First-principles data

monoclinic Tl2Ag2NpSe4 (C2/m) by r2SCAN+rVV10 => formation energy -0.79 eV per atom
cubic TaNi5 (F-43m) by r2SCAN => formation energy -0.21 eV per atom
orthorhombic BaTe3S6 (Cmc2_1) by r2SCAN+rVV10 => formation energy -0.48 eV per atom
tetragonal Cs2RbSn2I7 (I4/mmm) by r2SCAN+rVV10 => formation energy -1.13 eV per atom
cubic Ra2MgPtO6 (Fm-3m) by r2SCAN => formation energy -2.01 eV per atom
monoclinic C12H16CuN4O4 (P2_1/c) by r2SCAN+rVV10 => formation energy -0.29 eV per atom
monoclinic Pt2Ge3 (P2_1/m) by r2SCAN => formation energy -0.36 eV per atom
hexagonal Y3Mg3Au2Zn (P-62m) by r2SCAN => formation energy -0.60 eV per atom
monoclinic Ac2MgMnS6 (P2_1/c) by r2SCAN => formation energy -1.81 eV per atom
BaZn2In2 (I4/mmm) by r2SCAN => formation energy -0.38 eV per atom
orthorhombic Ba2Pb (Pnma) by r2SCAN => formation energy -0.74 eV per atom [observed: formation enthalpy = -201 kJ/mol, or -0.694 eV/atom]
orthorhombic FrUSbO6 (Imma) by r2SCAN => formation energy -2.48 eV per atom
triclinic TlCoCl4 (P-1) by r2SCAN+U+rVV10 => formation energy -0.86 eV per atom
trigonal CsHgSbCl6 (P312) by r2SCAN+rVV10 => formation energy -1.26 eV per atom
LaGdNi4In2 (Pmm2) by r2SCAN => formation energy -0.43 eV per atom
MnCoGe (P-62m) by r2SCAN => formation energy -0.24 eV per atom
tetragonal FeRh2Ir (I4/mmm) by r2SCAN => formation energy -0.11 eV per atom
YTi2Fe9 (R-3m) by r2SCAN => formation energy -0.11 eV per atom
orthorhombic Sc2NiSi (Amm2) by r2SCAN => formation energy -0.68 eV per atom
monoclinic RbSrRu2O8 (C2/m) by r2SCAN => formation energy -1.45 eV per atom
tetragonal MoMnNi6 (P4/mmm) by r2SCAN => formation energy -0.09 eV per atom
Sr(BF4)2 (C2/m) by r2SCAN => formation energy -3.45 eV per atom [observed: Sr(BF4)2 (phase not stated): formation enthalpy = -921 kcal/mol (298 K)]
trigonal SrErIO6 (P-31c) by r2SCAN => formation energy -2.11 eV per atom
Ce2PuTaN5 (Cmc21) by r2SCAN => formation energy -1.53 eV per atom